DFT results

bixbyite indium sesquioxide in Ia-3, vanadium substituting for In, charge +1, spin 1/2, on the In site with 6 O at a mean 2.19 Å, about C2 symmetry, nucleus: In with 6 O at 2.11 to 2.26 Å, 3.83 Å from the atom with the most spin, mean of 2 alike | HSE06 (remark: the isotropic part lacks core polarization) | A(¹¹⁵In) principal value (smallest in magnitude) 17.1 MHz | A(¹¹⁵In) principal value (second largest in magnitude) 17.6 MHz | A(¹¹⁵In) principal value (largest in magnitude) 19.0 MHz
diamond-cubic Ge in Fd-3m, In on Ge's site next to N on Ge's site, at the measured lattice, charge -1, spin 1/2, about C3v symmetry, nucleus: In with 1 N at 2.32 Å and 3 Ge at 2.60 Å, part of the defect, 3.46 Å from the atom with the most spin | HSE06 (remark: the cell is far too small for this state; sensitive to the k-mesh; rough, as it's sensitive to the k-mesh; the isotropic part lacks core polarization) | A(¹¹⁵In) principal value (smallest in magnitude) -4.91 MHz | A(¹¹⁵In) principal value (second largest in magnitude) -30.1 MHz | A(¹¹⁵In) principal value (largest in magnitude) -30.1 MHz
zinc-blende indium(III) phosphide in F-43m, Se substituting for P neighboring a vacancy on the P sublattice, charge +1, spin 1/2, about C1 symmetry, nucleus: In with 3 P at 2.55 to 2.60 Å and 1 In at 3.14 Å, with the most spin | HSE06 (remark: this charge is never the stable one; the isotropic part lacks core polarization) | A(¹¹⁵In) principal value (smallest in magnitude) 1416 MHz | A(¹¹⁵In) principal value (second largest in magnitude) 1426 MHz | A(¹¹⁵In) principal value (largest in magnitude) 1640 MHz